Task: estimate the r2SCAN ΔSCF on r2SCAN+rVV10 geometries result for a surface Ta atom (bonded to 10 Ta, and to Cl of the adsorbate; level with the adsorbate-free surface's top heavy atom; one of 6 alike) beside intact adsorbed HfCl4 on pristine Ta(110) (coverage 0.81 per nm²) (remark: its lab check passed, but had no case like this; partly dissociated, with a bond stretched by over 18%).
Answer: Ta 4f7/2 binding energy (referenced to the Fermi level, calibrated to one measured line) 22.11 eV, Ta 4f7/2 binding energy shift relative to the substrate peak 0.55 eV, initial-state term of ΔE_B(Ta 4f7/2) relative to the substrate line 0.69 eV and final-state (screening) contribution to the Ta 4f7/2 binding energy shift from the substrate line -0.14 eV

Q: What does RPBE ΔSCF on r2SCAN+rVV10 geometries give for a surface Ta atom (bonded to H and 5 N; 0.5 Å below the adsorbate-free surface's top heavy atom) beside reacted HI (split into I (on Ta) and H (on Ta)) on distorted form of the adsorbate-free c-TaN(100) surface (coverage 0.65 per nm²) (remark: its lab check passed, but had no case like this; the thin slab distorts; the surface is metastable, as it has a lower form; the slab is probably too thin, so it may be 0.4 eV off; its calibration, in a metal, may not carry over; other products may be lower)?
A: The Ta 4f7/2 binding energy (referenced to the Fermi level, calibrated to one measured line) is 23.66 eV.